[r2SCAN+rVV10] Sn2WMoTe8 (P3m1, No. 156): optical reflectivity at a wavelength of 589 nm = 40.71 %, refractive index at 589 nm = 3.357, 589 nm extinction coefficient = 1.915, refractive index at 193 nm = 1.298, 193 nm extinction coefficient = 2.102
[DFT-PBEsol] V3GaC (Cmcm, No. 63) (remark: doubtful: two programs disagree under PBEsol): optical reflectivity at a wavelength of 589 nm = 49.23 %, 589 nm extinction coefficient = 2.740, 193 nm extinction coefficient = 2.268